DFT results

With PBEsol, we obtain for O interstitial in an electrode/dielectric/electrode stack of amorphous HfO$_{2}$ between TiN(001) (N = 8.6×10¹³ cm⁻², 1.9 Å from the electrode's outermost plane at interface 2) (remark: one site in one model; the defect moves or rebonds away from this site; includes a wider rearrangement of the stack; not checked against measurements) a ΔE$_{f}$ at the gate-electrode Fermi level, O$_{2}$ molecules as reference of -4.30 eV.